Simulation summary

| formula | system | theory | remark | result |
|---|---|---|---|---|
| amorphous oxide with a metal composition of In:Ga:Zn = 2:1:1 | metal with a share of the trapped electrons at an O vacancy (charge 0) | HSE06 on r²SCAN geometries | such values missed their lab check; a learned potential made the glass; some sites may ionize in a larger cell | absolute ⁶⁷Zn C_Q (mean of 6 sites where that metal is Zn) 23.2 MHz; 6-site minimum of the magnitude of C_Q = eQV_zz/h for Zn-67 where the atom in question is Zn 16.1 MHz; 6-site maximum of the magnitude of C_Q = eQV_zz/h for Zn-67 where the atom in question is Zn 45.9 MHz; ⁶⁷Zn C_Q magnitude std. dev. (1σ, 6 Zn sites) 11.6 MHz; average magnitude of C_Q(⁷¹Ga) over 21 such Ga sites 20.2 MHz; lowest absolute value of e²qQ/h (C_Q) for ⁷¹Ga among 21 such sites occupied by gallium 12.0 MHz |
| amorphous indium-zinc oxide (1:2 In:Zn) | nearest metal to an H on metal at an O vacancy holding one H (charge -1; with two electrons trapped on metals) | HSE06 on r²SCAN geometries | such values missed their lab check; a learned potential made the glass; most sites may ionize in a larger cell; some sites include a lasting rearrangement of the glass; most sites are probably less stable than at charge +1 | absolute ⁶⁷Zn C_Q (mean of 23 sites where that metal is Zn) 16.9 MHz; 23-site minimum of the magnitude of C_Q = eQV_zz/h for Zn-67 where the atom in question is Zn 8.9 MHz; 23-site maximum of the magnitude of C_Q = eQV_zz/h for Zn-67 where the atom in question is Zn 24.6 MHz; ⁶⁷Zn C_Q magnitude std. dev. (1σ, 23 Zn sites) 4.2 MHz; magnitude of the ⁶⁷Zn quadrupole coupling constant C_Q (e²qQ/h), mean of 17 sites bonded to 3 O and 1 H 17.8 MHz; magnitude of the ⁶⁷Zn quadrupole coupling constant C_Q (e²qQ/h), mean of 6 sites bonded to 4 O and 1 H 14.1 MHz |
| amorphous Ga-Zn oxide (Ga:Zn = 2:1) | metal atom (of those within 4 Å) whose 1s level changes most at an O vacancy (charge +2) | HSE06 on r²SCAN geometries | such values missed their lab check; a learned potential made the glass; some sites include a lasting rearrangement of the glass | absolute ⁶⁷Zn C_Q (mean of 12 sites where that metal is Zn) 41.4 MHz; 12-site minimum of the magnitude of C_Q = eQV_zz/h for Zn-67 where the atom in question is Zn 21.4 MHz; 12-site maximum of the magnitude of C_Q = eQV_zz/h for Zn-67 where the atom in question is Zn 58.0 MHz; ⁶⁷Zn C_Q magnitude std. dev. (1σ, 12 Zn sites) 13.5 MHz; ⟨abs(C_Q)⟩ of ⁶⁷Zn over 7 sites bonded to 3 O 51.7 MHz; ⟨abs(C_Q)⟩ of ⁶⁷Zn over 4 sites bonded to 4 O 27.6 MHz |